First-principles data

When MnLi₂GeSe₄ (I4̄2m) (spins parallel) is calculated with PBEsol+U, the magnetization M is 0.62 μ_B/atom.
We ran DFT-r2SCAN on MnAgK₂Br₆ (C2/m) (spins alternating (110) planes) and found that its magnetization M is 0.00 μ_B/atom.
We ran OFR2 on VCaSe₃ (Pnma) and found that its magnetization M is 0.20 μ_B/atom.
When Al₄Ag₃InCo₂ (Amm2) is calculated with DFT-PBEsol, the magnetization M is 0.08 μ_B/atom.